Within r²SCAN+rVV10, the ligand transfer F* + SnCl4 → Cl* + SnFCl3, which hands Cl to a top Hf atom (originally bonded to 5 F and 3 O) on fluorinated m-HfO<sub>2</sub>(-111), F areal density 18.3 × 10¹⁴ cm⁻² (1.31 nm² cell) (remark: the saddle may be that of another motion; the starting site has a lower form; the surface is metastable, as it has a lower form) is found to have a ΔZPE of activation from the adsorbed state of 0.00 eV and a zero-point energy correction to the transition-state energy, relative to the separated reactants of 0.01 eV.